According to LDA on r2SCAN+rVV10 geometries, a free-standing (1̄11) slab of monoclinic (P21/c) HfO₂ with 6 cation layers (bare, doped with 1 Al for Hf and 1 F for O per 44 Å² cell, dopants in the outermost cation layer) (remark: not checked against measurements) has a solution energy (taking up corundum and HF and giving off monoclinic HfO2 and H2O) of -0.531 eV per Al and a change on doping in the vacuum-level step (face near the dopants minus far face) of -0.07 eV.
According to HSE06 on r2SCAN geometries, an O atom (bonded to 3 In and 1 Zn at 2.06 to 2.19 Å) in amorphous In-Ga-Zn oxide (In:Ga:Zn = 2:2:1) (defect-free, quenched sample 5) (remark: such values missed their lab check; a learned potential made the glass; the sign means little, as η is near 1) has a quadrupole coupling C_Q of ¹⁷O of -2.79 MHz.
According to RPBE, O migration by the interstitial mechanism in hcp Ru (P63/mmc) (path: the lowest for long-range travel along one line) (remark: the same calculation in PBEsol missed its lab check) has a lowest principal value of the saddle's elastic dipole less the ground state's orientation average (positive if it expands the crystal) of -18.6 eV, a middle principal value of the saddle's elastic dipole less the ground state's orientation average (positive if it expands the crystal) of 8.9 eV and a highest principal value of the saddle's elastic dipole less the ground state's orientation average (positive if it expands the crystal) of 8.9 eV.
According to scalar-relativistic Hartree-Fock, an isolated pair of neutral Al and Cs atoms (lowest electronic state found, classical scattering by the repulsive part of the potential, by centre-of-mass energy) (remark: not checked against measurements) has a momentum-transfer cross section (at 100 eV) of 4.69 Å², a momentum-transfer cross section (at 300 eV) of 2.56 Å², a momentum-transfer cross section (at 1000 eV) of 1.26 Å² and a momentum-transfer cross section (at 3000 eV) of 0.587 Å².
According to r2SCAN+rVV10, the reaction N-H* + MoO2Cl2 → N-MoO2Cl* + HCl at a full inhibitor layer of 2,2,6,6-tetramethyl-3,5-heptanedione (enol) (bound by Hthd + NH2* → C11H19O2* + NH3; 1.7 per nm²) on a-Si₃N₄ with 4.3 NH₂/nm² and 4.3 NH/nm² (1.16 nm² supercell) (remark: not checked against measurements; from a constrained structure, not a true saddle; its edge-sharing tetrahedra may be unusually reactive; one patch of a glass that a learned potential made; the slab has a lower form) has a transition-state energy (relative to the separated reactants) of 1.17 eV and an activation barrier (from the adsorbed state) of 1.58 eV.
At the r2SCAN+rVV10 level, NH2 adsorbed on aminated monoclinic HfO2(001), with 3.8 bridging NH2 and 3.8 bridging OH per nm² (molecular adsorbate, areal density 0.95 nm⁻²) (remark: the surface is metastable, as it has a lower form) shows a deformation energy of the surface of 0.32 eV, a deformation energy of the adsorbate of 0.04 eV, an interaction energy of the deformed adsorbate and surface of -1.43 eV, a nonlocal dispersion term of the adsorption energy of -0.15 eV, a zero-point energy change on adsorption of 0.15 eV and a highest harmonic wavenumber of the adsorbate of 3573 cm-1.
According to DD-r2SCAN, a Si vacancy in zirconium orthosilicate (ZrSiO₄) (I4₁/amd) (global-minimum configuration found for each charge state) (remark: the same atoms are lower as another defect; a doubtful state; not checked against measurements) has a transition level above valence band (0/-1) of 2.92 eV, a pressure coefficient of the transition level's height above the valence band (0/-1) of -2 meV/GPa and a pressure coefficient of the transition level's depth below the conduction band (0/-1) of 29 meV/GPa.
According to r2SCAN+rVV10, an F atom (bonded to Si of the surface; F-surface Si 1.57 Å) of reacted NF3 (split into FNO (with O from the slab, with no bond to the surface) and 2 × F (on Si)) on dehydrated amorphous SiO₂ with strained, exposed Si sites and 1.4 free OH/nm² (0.69 nm⁻² coverage) (remark: one small patch, and a learned potential made the glass; the surface is metastable, as it has a lower form; other products may be lower) has a height above the adsorbate-free surface's top heavy atom of 0.2 Å.